1. MoOBr4 adsorbed on Mo/Si-terminated tetragonal MoSi2(110): rev-vdW-DF2 ΔZPE of adsorption 0.01 eV, Bader net charge Q_ads -1.30 e, work function change upon adsorption at one adsorbate per 1.25 nm² 1.23 eV, highest harmonic vibrational frequency of the adsorbate 629 cm-1
2. Ru(CO)4 adsorbed on Ru(0001): rev-vdW-DF2 (remark: some starts fell apart, so it may be short-lived) ΔZPE of adsorption -0.05 eV, Bader net charge Q_ads -1.27 e, work function change upon adsorption at one adsorbate per 1.02 nm² 0.48 eV, highest harmonic vibrational frequency of the adsorbate 1997 cm-1
3. MoOBr₃ on Mo(321): rev-vdW-DF2 (remark: some starts fell apart, so it may be short-lived) ΔZPE of adsorption 0.01 eV, Bader net charge Q_ads -1.79 e, work function change upon adsorption at one adsorbate per 1.11 nm² 0.09 eV, highest harmonic vibrational frequency of the adsorbate 511 cm-1
4. Al(CH₃)Cl₂ on Rh(211): rev-vdW-DF2 (remark: some starts fell apart, so it may be short-lived) ΔZPE of adsorption 0 eV, Bader net charge Q_ads 0.49 e, work function change upon adsorption at one adsorbate per 1.07 nm² -0.08 eV, highest harmonic vibrational frequency of the adsorbate 2988 cm-1